First-principles data

Crystal, Space group, experiment, Functional, Calculated band-gap energy [eV]
Zn2NiMn3O8, C2/m, -, DFT (r2SCAN), 0.00
BaPb2F6, Pnma, -, HSEsol, 5.58
AuNbI6, C2/c, -, hybrid DFT (HSE06), 1.38
In4SbAs3, I-42m, -, hybrid DFT (HSE06), 0.21
K2BeAs2, C2/c, -, HSEsol, 1.74
tetragonal WSi2, I4/mmm, "WSi2 (hexagonal, P6222): band gap = 0.4 eV (film, from temperature dependence of resistivity, resistivity versus temperature)", DFT (PBE), 0.00
TlF3, Pnma, -, hybrid DFT (HSE06), 3.31
Cs2ZnSiS4, Imm2, -, hybrid DFT (HSE06), 4.24
Al3BC, P63/mmc, -, GW (G0W0 from r²SCAN), 1.08
Mg(OH)2, Pmn21, -, r²SCAN+D3, 5.28
Mg2NiIrO6, R3, -, r²SCAN+U, 0.62
NaNiAlO4, P2/m, -, hybrid DFT (HSE06), 2.40
Bi2O2S, Pnma, -, hybrid DFT (HSE06), 1.55
BaPbTi2O6, I4mm, -, DFT (r2SCAN), 2.35
LiLaO2, P3m1, -, hybrid DFT (HSE06), 5.64
RbAsF6, R-3m, -, DD-r²SCANH with spin-orbit coupling, 12.49